Calculated properties

When polar orthorhombic (Pca21) ZrO2 with C on 1.56% of the anion sites and compensating vacancies on 1.56% of the O sites (stress-free, Zr32CO62 cell) is calculated with hybrid DFT (HSE06) (remark: not checked against measurements), the unit-cell edge length a is 5.246 Å, the unit-cell parameter b is 5.077 Å and the unit-cell dimension along the c axis is 5.102 Å.

When a pair made of carbon at the silicon position and a nitrogen monovacancy in beta-silicon nitride (at the N site with 3 Si neighbors (average distance 1.74 Å), spin moment 1 μB in the -2 charge state and 0 μB in the -3 charge state, with the -3 charge state in a metastable structure) is calculated with HISS (remark: the same atoms are lower as another defect), the mass-weighted atomic displacement between the relaxed -2 and -3 charge states is 1.24 amu^½ Å and the largest shift in atomic position between the relaxed -2 and -3 charge states is 0.13 Å.

When a pair made of nitrogen at the oxygen position and niobium at the tin position in rutile stannic oxide (charge 0, Cs symmetry, atom: the defect's N, with 1 Nb and 2 Sn as neighbours) is calculated with DFT (r2SCAN), the highest single-atom vibrational wavenumber with all other atoms frozen is 828 1/cm, the second-highest vibrational wavenumber from the single-atom partial Hessian (all other atoms frozen) is 570 1/cm and the lowest vibrational wavenumber from the single-atom partial Hessian (all other atoms frozen) is 353 1/cm.

When gaseous Cu(acac)(SMe2) (name: (acetylacetonato)(dimethyl sulfide)copper) is calculated with G0W0@ωB97X-D3(BJ)//ωB97X-D3(BJ) (remark: not checked against measurements), the ionisation energy of occupied level 19, counted from the highest, degenerate levels grouped is 15.4 eV, the ionisation energy of occupied level 20, counted from the highest, degenerate levels grouped is 15.6 eV, the ionisation energy of occupied level 21, counted from the highest, degenerate levels grouped is 16.0 eV, the ionisation energy of occupied level 22, counted from the highest, degenerate levels grouped is 16.8 eV, the ionisation energy of occupied level 23, counted from the highest, degenerate levels grouped is 18.6 eV and the ionisation energy of occupied level 24, counted from the highest, degenerate levels grouped is 20.4 eV.

We ran r2SCAN+rVV10 on a 6-atom Mn cluster on Si(111), with one CH3 on each top Si atom (unreacted with the surface) (remark: this method missed its lab check; may include a change of the surface itself; rests on an intact structure that is metastable against reacting with the surface; its magnetic state differs between methods; the flat form isn't level) and found that its energy of the non-flat (heaped or upright) geometry referenced to the flat-lying geometry is -1.06 eV.

When BP (F-43m) with 3.12% of the P atoms replaced by O (1.3×10²¹ cm⁻³) (periodic doping, neutral charge state, lattice vectors held at pristine r2SCAN values, 3m symmetry at the dopant, SOC off) is calculated with DFT (r2SCAN) (remark: not checked against measurements), the majority-spin VB edge shift (doped − undoped), lowest split level is -0.238 eV, the spectral weight, lowest split VBM level (majority spin) is 18 %, the majority-spin VB edge shift (doped − undoped), second-lowest split level is -0.127 eV, the majority-spin spectral weight carried by the second-lowest level arising from the splitting of the valence band maximum (VBM) is 62 %, the dopant-induced energy shift of the third-lowest component of the split VBM, majority-spin channel is 0.343 eV and the spectral weight of the third-lowest component of the split valence band edge, spin majority is 13 %.

We ran r2SCAN ΔSCF on r2SCAN+rVV10 geometries on a C atom (in CH3Al; bonded to 3 H and Al) of the adsorbed product of the step O-H* + O-AlMe2* → (O)2AlMe* + CH4 (earlier: AlMe3 monomer binds at O-H and loses Me as CH4) on hydroxylated α-Al2O3(0001) (15.3 bridging OH/nm²) (adsorbed at a surface density of 0.73 × 10¹⁴ per cm²) (remark: not checked against measurements; the product may have lower forms) and found that its C 1s core-level shift (CLS) referenced to C coordinated by 3 H and Al in the free AlMe3 molecule is -1.68 eV and its initial-state C 1s CLS (ref.: C bonded to 3 H and Al in gas-phase TMA, AlMe3) is -0.94 eV.

When the band of the O-H stretch of hydrogen-bonded OH bonded to Si (the higher in wavenumber of 2 such; one mode per cell) at the reacting site after the step O-H* + SiMe3(NC4H8) → O-SiMe2(NC4H8)* + CH4 on (101)-oriented alpha-cristobalite SiO2 with 4.9 Q3 Si-OH surface sites per nm² (A_cell = 1.6 nm²) is calculated with r2SCAN+rVV10 (remark: such values missed their lab check in r2SCAN+rVV10; the product may have lower forms), the band position (harmonic approximation) is 3550 1/cm and the harmonic frequency ω of the deuterated analog (D for H) is 2588 1/cm.

We ran HSE06 on r2SCAN geometries on a Ga atom (bonded to 5 O; 3.39 Å from the defect) at an O vacancy holding one H (charge +1; as H on metal; the missing O was bonded to 1 In and 2 Ga; nearest metals Ga at 2.1 Å, In at 2.5 Å, Ga at 2.6 Å, Ga at 3.2 Å and Ga at 3.4 Å) in In-Ga-Zn oxide (amorphous, 1:4:1 metal atomic ratio) (remark: such values missed their lab check; a learned potential made the glass) and found that its C_Q(⁷¹Ga) is 3.2 MHz.

We ran rev-vdW-DF2 on the reaction MoF5(g) + 17/12 Si3H8(g) → MoSi2(s) + 1/4 SiF4(g) + 2 SiF2(g) + 17/3 H2(g) (remark: this method missed its lab check, putting depositions too far uphill) and found that its reaction energy from total electronic energies is -4.89 eV, its free energy change of the reaction at 200 °C, 1 bar of each gas is -7.91 eV, its free energy change of the reaction at 300 °C, 1 bar of each gas is -8.47 eV and its free energy change of the reaction at 400 °C, 1 bar of each gas is -9.03 eV.

We ran TASK on r2SCAN geometries on O-doped AlN (P63mc, 6.25% of N sites substituted, 3.0×10²¹ cm⁻³) (neutral dopants arranged periodically, fixed undoped r2SCAN cell, without spin-orbit interaction) (remark: not checked against measurements; its carriers are neither clearly free nor bound) and found that its dopant-induced VB edge shift (host-core reference) is -0.149 eV, its Bloch character retained by the valence band edge is 96 % and its O contribution to the valence band maximum is 1.4 %.

When the reaction Co(acac)2* → Co(acac)* + acac* on Si-terminated CoSi2(111) precovered with 8.1 H per nm² (1.49 nm² cell, acac: acetylacetonate) is calculated with optB88-vdW//rev-vdW-DF2 (remark: the same calculation in rev-vdW-DF2 missed its lab check on clean surfaces' barriers; the layer has a lower arrangement that the search missed; DFT didn't follow the whole path), the Ea from the adsorbed reactant is 0.77 eV, the energy of the activated complex relative to the reactant in the gas phase is -1.49 eV and the ΔΔE_TS (covered − clean, each vs. gas phase) is -0.15 eV.

We ran r2SCAN+rVV10//rev-vdW-DF2 on the reaction Ni(Me-amd)2(g) + 4 NH3(g) → Ni(s) + 8 HCN(g) + 11 H2(g) (Me-amd: N,N'-dimethylacetamidinate) (remark: this method missed its lab check, putting depositions too far uphill) and found that its reaction energy from total electronic energies is 16.99 eV, its free energy change of the reaction at 200 °C, 1 bar of each gas is 5.21 eV, its free energy change of the reaction at 300 °C, 1 bar of each gas is 3.33 eV and its free energy change of the reaction at 400 °C, 1 bar of each gas is 1.42 eV.

When a C atom (bonded to 3 H and N; one of 8 alike) of intact adsorbed Hf(NMe2)4 on clean hexagonal 4H-SiC(11-20) (adsorbed at a surface density of 0.93 × 10¹⁴ per cm²) is calculated with HSE06 ΔSCF on r2SCAN+rVV10 geometries (remark: not checked against measurements; partly dissociated, with a bond stretched by over 18%), the C 1s core-level shift (CLS) vs. C bonded to 3 H and N in gas-phase TDMAH, averaged over 8 such atoms is 0.62 eV.

We ran r2SCAN+rVV10 on a short-circuited Ir(111)/Hf0.5Zr0.5O2(111)/Ir(111) capacitor with the film in the ferroelectric Pca2_1 phase (6 cation planes thick, ordered alloy, fcc Ir strained to fit the film, abrupt single-domain model, polarization counted from cubic fluorite, with 1/2 O removed and 1/2 N added for each outermost cation at its top interface, polarized away from the top interface, at the interface that the polarization points away from) (remark: not checked against measurements) and found that its maximum protrusion of film oxygen beyond the film's outermost cations is 0.66 Å.

When 2H-WSe2 (P63/mmc) containing 2.0×10²¹ cm⁻³ substitutional Sb_Se defects (6.25% of Se sites) (bulk layered host at its undoped r2SCAN+rVV10 lattice constants, regularly spaced neutral dopants, without spin-orbit effects) is calculated with r2SCAN on r2SCAN+rVV10 geometries (remark: not checked against measurements), the total moment μ_tot per dopant is 0.64 Bohr magnetons, the Sb magnetic moment is 0.10 Bohr magnetons and the mag. moment on the atoms bonded to Sb is 0.21 Bohr magnetons.